DFT results

1. S in P3₁21: PBE+D3(BJ) theoretical Eg^dir 2.107 eV
2. 33R-SiC in R3m, -0.8% uniaxial strain along [0001]: HSE theoretical Eg^dir 4.131 eV [measured: unstrained SiC (3C, F-43m): smallest direct gap 6.0 eV (298 K)]
3. TaCu₃Se₄ in P4̄3m: PBEsol0 theoretical Eg^dir 3.519 eV
4. ScAlN2 in P4/mmm: GGA-PBEsol theoretical Eg^dir 0.598 eV
5. MoSSe in P3m1: HSE06@PBE theoretical Eg^dir 1.725 eV
6. wurtzite CdS: HSE theoretical Eg^dir 2.283 eV [measured: band gap 2.42 eV (wurtzite, at Γ)]
7. Ge₄SSe₂Te in Pm, +2.4% uniaxial strain along [100]: PBE0@PBE (remark: doubtful: the k-points may have missed a band edge, or a crossing of bands) theoretical Eg^dir 1.923 eV
8. CaLi₄N₂ in I4₁/amd: PW91 theoretical Eg^dir 1.628 eV